With PBEsol, we obtain for monoclinic CaCu₂Sn₂ intermetallic (space group C2/m) an E_f of -0.36 eV/atom. Calculations on rhombohedral SnB₂TiO₆ (space group R3̄) with HSE06 yield an E_f of -2.40 eV/atom. Calculations on tetragonal Sr₂AgZn intermetallic (space group P4/mmm) with SG4 yield an E_f of -0.12 eV/atom. With PBEsol, we obtain for cubic Zr₃GeO₈ (space group P4̄3m) an E_f of -3.09 eV/atom. With r2SCAN, we obtain for NaAuH2 (space group R-3m) an E_f of -0.24 eV/atom. Calculations on tetragonal Be₂LiGaSe₄ (beryllium lithium gallium selenide) (space group I4̄2m) with PBEsol yield an E_f of -0.81 eV/atom. Calculations on trigonal BaAg₂S₂ (barium silver sulfide) (space group P3̄m1) with PET-MAD-S 1.6 (machine-learned potential) yield an E_f of -1.08 eV/atom. Calculations on tetragonal ZrIr₂Zn intermetallic (space group P4/mmm) with SevenNet-0 (machine-learned potential) yield an E_f of -0.59 eV/atom. Calculations on orthorhombic ScLiGaAl intermetallic (space group Pmmm) with r2SCAN yield an E_f of -0.42 eV/atom. With PBEsol, we obtain for monoclinic K₂Li₂SnSe₄ (potassium lithium tin selenide) (space group C2/m) an E_f of -0.97 eV/atom. With r²SCAN+SOC, we obtain for orthorhombic In₅Sb₃Se₃ (space group Pmm2) an E_f of -0.41 eV/atom. Calculations on Si2CGe (space group P63mc) with r2SCAN yield an E_f of 0.35 eV/atom. With MACE-MPA-0+D3(BJ) (machine-learned potential), we obtain for rhombohedral ZnSiO₃ (space group R3c) an E_f of -2.25 eV/atom. As measured, ZnSiO3 (phase not stated) has a formation enthalpy of -1260 kJ/mol, or -2.612 eV/atom (298 K). With r²SCAN+D3(BJ), we obtain for Cu3TaSe2STe (space group Cm) (remark: doubtful: it includes the strain energy of another functional's geometry) an E_f of -0.53 eV/atom. Calculations on monoclinic RbKI₂O₆ (space group Pm) with PBEsol yield an E_f of -1.06 eV/atom. Calculations on tetragonal RuPt₃Cu₂Al₆ intermetallic (space group I4mm) with PET-MAD-S 1.6 (machine-learned potential) yield an E_f of -0.74 eV/atom. With r2SCAN, we obtain for orthorhombic LaRhPt intermetallic (space group Imma) an E_f of -0.98 eV/atom. With LDA, we obtain for trigonal Ge₃SSeTe₄ (space group P3m1) (remark: doubtful: it includes the strain energy of another functional's geometry) an E_f of 0.06 eV/atom. With WC, we obtain for hexagonal Hf₆NiSb₂ (hafnium nickel antimonide) (space group P6̄2m) (remark: doubtful: it includes the strain energy of another functional's geometry) an E_f of -0.51 eV/atom. Calculations on orthorhombic SrIrIn₂ intermetallic (space group Cmcm) with r²SCAN+rVV10 yield an E_f of -0.51 eV/atom. With PBEsol, we obtain for tetragonal BaAg₂P₂ (barium silver phosphide) (space group I4/mmm) an E_f of -0.50 eV/atom. Calculations on ScInSb2Se6 (space group R3m) with BEEF-vdW yield an E_f of -0.66 eV/atom. With MACE-MPA-0 (machine-learned potential), we obtain for rhombohedral InScO₂ (indium scandium oxide) (space group R3̄m) an E_f of -1.73 eV/atom. With HSE06, we obtain for orthorhombic AgPt₃Cu₂Al₂ intermetallic (space group Fmmm) an E_f of -0.65 eV/atom. With HSE06, we obtain for tetragonal LaOs₂Al₂B (lanthanum osmium aluminum boride) (space group P4/mmm) (remark: doubtful: it includes the strain energy of another functional's geometry) an E_f of -0.64 eV/atom. Calculations on orthorhombic Cd₅MgS₄Se₂ (space group Pmm2) with PET-OMAD-S (machine-learned potential) yield an E_f of -0.73 eV/atom. Calculations on rhombohedral Ga₇P₂AsSb₄ (space group R3m) with r2SCAN yield an E_f of -0.28 eV/atom. With HSE06, we obtain for tetragonal ordered Zr₂Sn₀.₂₅Ge₀.₇₅ (space group I4mm) an E_f of -0.67 eV/atom. Calculations on rhombohedral LiAlSnPbO₆ (space group R3) with SevenNet-l3i5 (machine-learned potential) yield an E_f of -1.80 eV/atom. Calculations on cubic Co₄MnFe₃ intermetallic (space group Im3̄m) with HSE06 yield an E_f of -0.38 eV/atom. With PET-OMAD-S (machine-learned potential), we obtain for A15 Mo₃Ge an E_f of -0.21 eV/atom. Experimentally, Mo3Ge (Pm-3n) has a formation enthalpy of -21 kJ/mol. Calculations on cubic BaSrAuP (barium strontium gold phosphide) (space group F4̄3m) with PBEsol yield an E_f of -0.88 eV/atom.